{"formula": "unsupported (101) nanosheet comprising 2 cationic layers of t-ZrO2 (P42/nmc)", "case": "each surface loses 4 O per 45 Å² cell and gains 2 F per O lost, hkl referred to a 3.6 × 3.6 × 5.2 Å cell", "xc": "r2SCAN on r2SCAN+rVV10 geometries", "remark": "not checked against measurements", "energy of the parent bulk crystal relative to the bulk monoclinic (P21/c) phase [meV per cation]": 79.8}